Simulation summary

Calculations on a neutral bismuth-site vacancy (12-fold site) in MgBi$_2$ [C2/m, #12] (calculated in a cell of 36 atoms) with GGA-PBEsol yield a density of states N(E) averaged over approximately E$_F$ ± 0.4 eV of 0.471 states/eV per atom.
With GGA-PBEsol, we obtain for Ti$_6$PtGe$_2$ [P$\bar{6}$2m, #189] a density of states N(E) averaged over approximately E$_F$ ± 0.4 eV of 0.972 states/eV per atom.
Calculations on a sodium-on-aluminum substitution in θ-Al$_2$Cu [I4/mcm, #140] (with 6.25% sodium) with HSE yield a density of states N(E) averaged over approximately E$_F$ ± 0.4 eV of 0.294 states/eV per atom.
Calculations on a tantalum-on-molybdenum substitution in A15 trimolybdenum silicide [Pm$\bar{3}$n, #223] (1 in every 24 substituted) with GGA-PBEsol yield a density of states N(E) averaged over approximately E$_F$ ± 0.4 eV of 0.475 states/eV per atom.
With r²SCAN, we obtain for V$_{15}$Al [Pm$\bar{3}$m, #221] a density of states N(E) averaged over approximately E$_F$ ± 0.4 eV of 1.388 states/eV per atom.
With r²SCAN, we obtain for a molybdenum-on-vanadium substitution in ZrVAg [P4/nmm, #129] (1 in every 8 substituted) a density of states N(E) averaged over approximately E$_F$ ± 0.4 eV of 0.834 states/eV per atom.
With r²SCAN, we obtain for a zirconium-on-titanium substitution in TiRh$_3$ [Pm$\bar{3}$m, #221] (with 12.5% zirconium) a density of states N(E) averaged over approximately E$_F$ ± 0.4 eV of 0.833 states/eV per atom.
With r²SCAN, we obtain for LaAu$_{10}$Ag$_2$ [P$\bar{1}$, #2] a density of states N(E) averaged over approximately E$_F$ ± 0.4 eV of 0.285 states/eV per atom.
Calculations on Sc$_2$FeSiGe [C2/m, #12] with LDA yield a density of states N(E) averaged over approximately E$_F$ ± 0.4 eV of 0.689 states/eV per atom.
With LDA, we obtain for a zinc-on-platinum substitution (next to 3 Ga, 4 Pt and 4 Y) in Y$_2$Pt$_4$InGa [P$\bar{3}$m1, #164] (with 25% zinc) a density of states N(E) averaged over approximately E$_F$ ± 0.4 eV of 0.424 states/eV per atom.
Calculations on Rh3Cu [I4/mmm] with HSE yield a density of states N(E) averaged over approximately E$_F$ ± 0.4 eV of 0.884 states/eV per atom.
With r²SCAN, we obtain for a neutral Ge vacancy in La3AgAl3Ge2 [P31m] (27-atom cell) a density of states N(E) averaged over approximately E$_F$ ± 0.4 eV of 0.478 states/eV per atom.
Calculations on Y$_2$Cu$_3$AlGa [Cm, #8] with GGA-PBEsol yield a density of states N(E) averaged over approximately E$_F$ ± 0.4 eV of 0.572 states/eV per atom, a G$_{Hill}$ of 41.38 GPa, a polycrystalline Young's modulus (Hill) of 107.9 GPa, a max. Γ phonon freq. (computed cell) of 313.6 cm-1, a mixing energy relative to Y$_2$Cu$_3$Ga$_2$ and Y$_2$Cu$_3$Al$_2$ in the C2/m structure of 3.357 meV atom⁻¹ and a Poisson's ratio (Hill) of 0.304.
With GGA-PBEsol, we obtain for a neutral scandium-site vacancy in Sc$_3$PtZn$_3$Si$_2$ [P31m, #157] (calculated in a cell of 27 atoms) a density of states N(E) averaged over approximately E$_F$ ± 0.4 eV of 0.450 states/eV per atom.
With WC, we obtain for a copper-on-iron substitution in LaCrFeP$_2$ [I$\bar{4}$m2, #119] (1 in every 5 substituted) a density of states N(E) averaged over approximately E$_F$ ± 0.4 eV of 0.692 states/eV per atom, a spin polarization near the Fermi level of -12.66 %, a total magnetic moment per cell of 13.93 μB and a max. atomic spin moment m$_s$ of 1.623 μB.
With HSE, we obtain for a neutral hydrogen interstitial in In$_3$AsS$_2$ [Immm, #71] (calculated in a cell of 30 atoms) a density of states N(E) averaged over approximately E$_F$ ± 0.4 eV of 0.213 states/eV per atom.
With HSE, we obtain for a tin-on-zirconium substitution in Sr$_2$ZrAlO$_6$ [Fm$\bar{3}$m, #225] (1 in every 4 substituted) a density of states N(E) averaged over approximately E$_F$ ± 0.4 eV of 0.372 states/eV per atom.
With LDA, we obtain for a neutral Se-on-Mo antisite (next to 5 Se and 1 Te) in Ta2Mo2Se7Te [Pm] (24-atom cell) a density of states N(E) averaged over approximately E$_F$ ± 0.4 eV of 0.458 states/eV per atom.
With HSE, we obtain for neutral copper on the hafnium site in HfCu$_4$Al [F$\bar{4}$3m, #216] (calculated in a cell of 48 atoms) a density of states N(E) averaged over approximately E$_F$ ± 0.4 eV of 0.278 states/eV per atom.
With HSE12, we obtain for a nickel-on-platinum substitution in PtZn$_7$ [Fm$\bar{3}$m, #225] (1 in every 4 substituted) a density of states N(E) averaged over approximately E$_F$ ± 0.4 eV of 0.186 states/eV per atom.
Calculations on a gold-on-nickel substitution (next to 3 Fe and 9 Ni) in FeNi$_4$ [R$\bar{3}$m, #166] (1 in every 28 substituted) with r2SCAN+rVV10 yield a density of states N(E) averaged over approximately E$_F$ ± 0.4 eV of 0.999 states/eV per atom, a spin polarization near the Fermi level of -71.93 %, a total magnetic moment per cell of 39.49 μB and a max. atomic spin moment m$_s$ of 2.916 μB.
With GGA-PBEsol, we obtain for a tantalum-on-niobium substitution in Hf$_2$NbSb [P4/mmm, #123] (with 25% tantalum) a density of states N(E) averaged over approximately E$_F$ ± 0.4 eV of 0.657 states/eV per atom.
Calculations on Co substituting for Ir (5-fold site) in LaIr2SnGe [Cmme] (1 in 12) with GGA-PBEsol yield a density of states N(E) averaged over approximately E$_F$ ± 0.4 eV of 0.609 states/eV per atom.
With r2SCAN+rVV10+SOC, we obtain for Cu3Au-type Pt$_3$Sn a density of states N(E) averaged over approximately E$_F$ ± 0.4 eV of 0.318 states/eV per atom.
With r2SCAN+D4+SOC, we obtain for La$_3$Ga$_3$Al [P$\bar{1}$, #2] a density of states N(E) averaged over approximately E$_F$ ± 0.4 eV of 0.640 states/eV per atom.
Calculations on a scandium-on-niobium substitution in L12 NbIr$_3$ (1 in every 8 substituted) with vdW-DF-cx yield a density of states N(E) averaged over approximately E$_F$ ± 0.4 eV of 0.517 states/eV per atom.
With GGA-PBEsol, we obtain for Au substituting for Ge in β-MoGe2 [I4/mmm] (1 in 18) a density of states N(E) averaged over approximately E$_F$ ± 0.4 eV of 0.380 states/eV per atom.
Calculations on Co4IrPtCu4Al6 [Fmm2] with GGA-PBEsol yield a density of states N(E) averaged over approximately E$_F$ ± 0.4 eV of 0.542 states/eV per atom and a mixing energy relative to Co$_2$PtCu$_2$Al$_3$ and Co$_2$IrCu$_2$Al$_3$ in the Pmm2 structure of 2.569 meV atom⁻¹.
Calculations on Nb substituting for Ta (site 1 of 2) in 4Hb-TaS2 [P63/mmc] (1 in 12) with HSE06+D3(BJ) yield a density of states N(E) averaged over approximately E$_F$ ± 0.4 eV of 0.439 states/eV per atom.
With GGA-PBEsol, we obtain for Si substituting for Ga (site 2 of 3) in La2NiGa8 [Cmmm] (1 in 24) a density of states N(E) averaged over approximately E$_F$ ± 0.4 eV of 0.438 states/eV per atom.
With HSE, we obtain for neutral rhodium on the gold site in Nb$_6$RhAu [Pm$\bar{3}$, #200] (calculated in a cell of 32 atoms) a density of states N(E) averaged over approximately E$_F$ ± 0.4 eV of 0.749 states/eV per atom.
Calculations on neutral interstitial carbon in Ti$_2$GaC [R$\bar{3}$m, #166] (calculated in a cell of 64 atoms) with v2-sregTM yield a density of states N(E) averaged over approximately E$_F$ ± 0.4 eV of 0.395 states/eV per atom.